DFT results

Compound, Symmetry, Method, Result, measured
rock-salt hafnium nitride, "Fm-3m, #225", GGA-PBEsol, "elastic stiffness coefficient c44 122.7 GPa; Poisson's ratio ν_H in the Hill approximation 0.259; polycrystalline longitudinal sound velocity 6.062 km s⁻¹; speed of sound (shear waves, polycrystal) 3.458 km s⁻¹; θ_D^el 509.7 K", "C44 150 GPa (rock salt), Poisson's ratio 0.25 (cubic), Debye temperature 291 K (NaCl type, 298 K, diffraction, X-ray Debye-Waller factors)"
Pb5S2Se2Te, "I-4m2, #119", SCAN, average electron effective mass 0.57 mₑ, -
K3YV2O8, P-3m1, PBE+U, maximum spin magnetic moment on a single atom 0.000 μ_B, -
NaAsNF, "R3m, #160", r²SCAN, heat of formation -1.02 eV per atom, -